Simulation summary

When the reaction O-Sn(OMe)3* + H2O → O-Sn(OH)(OMe)2* + MeOH (co-reactant's ligand exchange; following O-H* + Sn(OMe)4 → O-Sn(OMe)3* + MeOH; the grafted Sn is bonded to one O and one OH of the surface) on α-cristobalite SiO2(101) with 4.9 single silanols per nm² (1.63 nm² cell) is calculated with RPBE//r2SCAN+rVV10 (remark: not checked against measurements), the E_ads before reaction (negative = bound) is -0.33 eV, the reaction energy with reactants and products at infinite separation is 0.07 eV, the E(separated products) − E(separated reactants) at the best site found is -0.23 eV, the energy of the adsorbed products relative to the separated reactants, prior to desorption is -0.20 eV and the ΔE for desorption of the volatile product is 0.27 eV.
When the reaction HCl(g) → Cl* + H* (dissociative adsorption) at the two atoms of one dimer (bare As and bare As) on adsorbate-free InAs(001)-β2(2×4) (upper dimer, 2.96 nm² supercell) is calculated with RPBE//r2SCAN+rVV10 (remark: not checked against measurements), the reactant adsorption energy (negative if bound) is 0.03 eV and the E(product) − E(separated reactants) is 0.70 eV.
When the ligand transfer F* + SiHCl(CH3)2 → H* + SiFCl(CH3)2, which hands H to a top Li atom (originally bonded to 5 F) on LiF(100) slab (1.18 nm^2 surface supercell) is calculated with RPBE//r2SCAN+rVV10 (remark: not checked against measurements), the reactant adsorption energy before reaction (negative means binding) is 0.24 eV and the ΔE_r between separated reactants and separated products, surface in its lowest-lying structure found is 1.15 eV.
When the reaction Si-H* + InMe2(dmp) → Si-InMe(dmp)* + CH4 (ligand exchange on a hydrogen-ended surface; dmp = 3-dimethylaminopropyl) on H:Si(100)-2×1 with both atoms of every dimer singly terminated (slab area 1.18 nm² per cell) is calculated with HSE06-D3(BJ)//r2SCAN+rVV10 with a ωB97M-V cluster correction (remark: not checked against measurements), the E_ads before reaction (negative = bound) is -0.64 eV, the reaction energy with reactants and products at infinite separation is -1.44 eV and the energy of the adsorbed products relative to the separated reactants, prior to desorption is -1.35 eV.
When the reaction Sb(CH3)3(g) → Sb(CH3)2* + CH3* (dissociative adsorption; Sb(CH3)2 goes to the Ge adatom and CH3 to the Ge rest atom) at an adatom and the nearest rest atom (bare Ge and bare Ge) on clean Ge(111)-2×2 adatom surface (periodic surface cell, 1.66 nm²) is calculated with rev-vdW-DF2//r2SCAN+rVV10 (remark: not checked against measurements), the reactant adsorption energy (negative if bound) is -0.58 eV and the E(product) − E(separated reactants) is -1.28 eV.
When the etch step (*N)2(*NH)SiF + HF(g) → (*N)2SiF2···*NH2 (HF adding across the Si-N back bond (to *NH)) on β-Si3N4(0001) with 6.0 OH and 6.0 NH per nm² (1.50 nm² cell) is calculated with RPBE//r2SCAN+rVV10 (remark: not checked against measurements; the surface is metastable, as it has a lower form), the E_ads of the reactant (negative if bound) is -0.30 eV.
We ran rev-vdW-DF2//r2SCAN+rVV10 on the reaction GeH4(g) → GeH3* + H* (dissociative adsorption) at the two atoms of one dimer (bare As and bare As) on clean GaAs(001)-c(4×4)β (the dimer is the middle one of its block, 1.28 nm² cell) (remark: not checked against measurements) and found that its reactant adsorption energy (negative if bound) is -0.22 eV.
When the reaction SiH2Cl2 → SiH2Cl* + Cl* (dissociative adsorption) on bare α-Al2O3(0001) (1.37 nm² cell) is calculated with r2SCAN+rVV10 (remark: not checked against measurements), the E_ads before reaction (negative = bound) is -0.95 eV, the E(product) − E(separated reactants) is -1.93 eV and the ΔE from isolated reactants to the product in its lowest-energy configuration found is -2.44 eV.
When the etch step (*C)2Si(OH)2 + H2O(g) → (*C)Si(OH)3 + *CH (H2O breaking the Si-C back bond; once the site has reacted with 1 H2O) on 4H-SiC(0001) slab whose top-layer Si atoms are each capped with a single H (supercell cross-section 0.98 nm²) is calculated with rev-vdW-DF2//r2SCAN+rVV10 (remark: not checked against measurements; on the hexagonally stacked one of this polytype's two terraces), the E_ads of the reactant (negative if bound) is -0.40 eV and the energy change on forming the product from the separated reactants is -0.41 eV.
We ran rev-vdW-DF2//r2SCAN+rVV10 on the reaction OH* + H2S → SH* + H2O (surface group's replacement) on hydroxylated anatase TiO2(001) with 4.7 terminal OH/nm² (periodic surface cell, 1.28 nm²) (remark: not checked against measurements) and found that its reactant adsorption energy (negative if bound) is -0.44 eV, its energy of the separated products relative to the separated reactants is 0.60 eV, its energy of the separated products relative to the separated reactants, at the best site found is 0.45 eV, its ΔE_rxn from the separated reactants to the adsorbed products, prior to desorption is 0.16 eV and its energy cost of desorbing the gaseous product from the surface is 0.45 eV.
When the reaction O-AlEt2* + H2O → O-AlEt(OH)* + C2H6 (co-reactant's ligand exchange; following O-H* + AlEt3 → O-AlEt2* + C2H6; the grafted Al is bonded to two O of the surface) on hydroxylated monoclinic ZrO2(-111) surface bearing 4.5 bridging OH per nm² (slab area 1.33 nm² per cell) is calculated with rev-vdW-DF2//r2SCAN+rVV10 (remark: not checked against measurements), the E_ads before reaction (negative = bound) is -1.27 eV and the E(separated products) − E(separated reactants) at the best site found is -2.22 eV.
When the etch step CH3F(g) → CH3 (on 1 P) + F (on 1 In) (CH3F breaking its C-F bond) on unpassivated InP(110) surface (1.47 nm^2 surface supercell) is calculated with rev-vdW-DF2//r2SCAN+rVV10 (remark: not checked against measurements), the reactant adsorption energy before reaction (negative means binding) is -0.36 eV and the energy of the product relative to the separated reactants is -1.47 eV.
We ran rev-vdW-DF2//r2SCAN+rVV10 on the etch step Cl(g) → Cl (on its neighbour Si), with the surface's Ge-Si parted (the first reaction of Cl• near the Ge-Si dimer bond of (*Si)2(*SiCl)GeCl) on Si0.5Ge0.5(100)-(2×1) surface, each dimer atom capped by one Cl (near the site: one Si atom starts bonded to Cl at 2.04, Ge at 2.38, Ge at 2.39, Ge at 2.46 Å, 1.22 nm² cell) (remark: not checked against measurements; one random arrangement of the alloy; without the halogen atom's spin-orbit coupling) and found that its reactant adsorption energy before reaction (negative means binding) is -0.36 eV.
We ran RPBE//r2SCAN+rVV10 on the reaction SiH2Cl2(g) + H* → SiH2Cl* + HCl(g) (exchange with a surface group; the molecule's Si atom gives one of its own H atoms to the leaving group, and takes the surface's) at a surface Sn atom next to Ge on Ge(001)-2x1:H (periodic surface cell, 2.56 nm²) (remark: not checked against measurements) and found that its reactant adsorption energy (negative if bound) is 0.26 eV, its energy of the separated products relative to the separated reactants is 0.56 eV, its ΔE_rxn from the separated reactants to the adsorbed products, prior to desorption is 0.79 eV and its energy cost of desorbing the gaseous product from the surface is -0.23 eV.
When the ligand transfer F* + NbCl5 → Cl* + NbFCl4, which hands Cl to a top Al atom (originally bonded to 4 F and 2 O) on amorphous AlOF (1.39 nm^2 surface supercell) is calculated with HSE06-D3(BJ)//r2SCAN+rVV10 (remark: not checked against measurements; one site of one small amorphous model; the starting site has a lower form), the reactant adsorption energy before reaction (negative means binding) is -1.65 eV, the ΔE (separated reactants → separated products) is 0.05 eV, the ΔE_rxn (separated reactants → adsorbed products, before desorption) is -0.29 eV and the desorption energy of the gaseous reaction product is 0.34 eV.
We ran RPBE//r2SCAN+rVV10 on the ligand transfer O* + TiF4 → O-TiF3* + F*, which hands F to a top Mg atom (originally bonded to 5 O) on unpassivated MgO(100) surface (1.41 nm^2 surface supercell) (remark: not checked against measurements) and found that its reactant adsorption energy before reaction (negative means binding) is -0.82 eV and its energy of the product relative to the separated reactants is 0.75 eV.
We ran rev-vdW-DF2//r2SCAN+rVV10 on the etch step (*C)CH3 + H(g) → *C• + CH4(g) (H• breaking the last C-C back bond; once the site has reacted with 2 H2) on diamond(100)-2×1 with two H per surface dimer, one on each atom (1.01 nm^2 surface supercell) (remark: not checked against measurements) and found that its reactant adsorption energy before reaction (negative means binding) is -0.11 eV, its ΔE (separated reactants → separated products) is -3.92 eV, its ΔE_rxn (separated reactants → adsorbed products, before desorption) is -4.07 eV and its desorption energy of the gaseous reaction product is 0.14 eV.
We ran RPBE//r2SCAN+rVV10 on the reaction O-H* + Hf(NEtMe)4 → O-Hf(NEtMe)3* + HNEtMe (first ligand exchange) on hydroxylated monoclinic HfO2 (-111) with terminal OH, bridging OH and H2O densities of 2.3, 2.3 and 2.3 nm⁻² respectively (slab area 1.31 nm² per cell) (remark: not checked against measurements; includes a rearrangement of the surface; other bonds change too) and found that its E_ads before reaction (negative = bound) is 1.02 eV.
We ran HSE06-D3(BJ)//r2SCAN+rVV10 on the reaction N2H4 → NHNH2* + H* (dissociative adsorption) on bare GaN(10-10) (0.99 nm² cell) (remark: not checked against measurements) and found that its reactant adsorption energy (negative if bound) is -2.07 eV, its E(product) − E(separated reactants) is -2.57 eV and its product energy referenced to the separated reactants, at the energetically preferred site found is -3.09 eV.
When the etch step PF3(g) → F (on 2 Ga) + PF2 (on 1 Ga and 1 O), with the surface's Ga-O parted (PF3 breaking its P-F bond) on bare β-Ga2O3(010) (1.37 nm² cell) is calculated with r2SCAN+rVV10 (remark: not checked against measurements; the adsorbed state is a chemically bound adduct; the path starts from an adduct; the surface is metastable, as it has a lower form), the E_ads of the reactant (negative if bound) is -1.30 eV.
When the reaction N-AlH2(NEtMe2)* + NH3 → N-AlH(NH2)(NEtMe2)* + H2 (co-reactant's ligand exchange; following N-H* + AlH3(NEtMe2) → N-AlH2(NEtMe2)* + H2; the grafted Al is bonded to one N and two NH2 of the surface) on AlN(10-10) with every surface Al capped by one NH2 and every surface N by one H (slab area 0.93 nm² per cell) is calculated with HSE06-D3(BJ)//r2SCAN+rVV10 (remark: not checked against measurements; a ligand had already left the adsorbed group, unlike in the equation; the reference surface relaxed to a lower form; the starting fragment isn't quite the equation's), the E_ads before reaction (negative = bound) is -0.35 eV, the reaction energy with reactants and products at infinite separation is -0.56 eV, the E(separated products) − E(separated reactants) at the best site found is -0.61 eV, the energy of the adsorbed products relative to the separated reactants, prior to desorption is -0.67 eV and the ΔE for desorption of the volatile product is 0.11 eV.
We ran RPBE//r2SCAN+rVV10 on the reaction H2O → OH* + H* (dissociative adsorption) on uncovered Ti(0001) surface (periodic surface cell, 1.19 nm²) (remark: not checked against measurements; its electronic state is in doubt; r2SCAN+rVV10's magnetism here may be an artefact) and found that its reactant adsorption energy (negative if bound) is -0.38 eV, its E(product) − E(separated reactants) is -2.71 eV and its product energy referenced to the separated reactants, at the energetically preferred site found is -3.12 eV.
We ran rev-vdW-DF2//r2SCAN+rVV10 on the reaction N-H* + Sn(NMe2)4 → N-Sn(NMe2)3* + HNMe2 (first ligand exchange) on TiN(111) capped by a complete NH layer occupying the next N layer's sites (periodic surface cell, 0.93 nm²) (remark: not checked against measurements; a structure isn't fully relaxed) and found that its reactant adsorption energy (negative if bound) is -0.75 eV.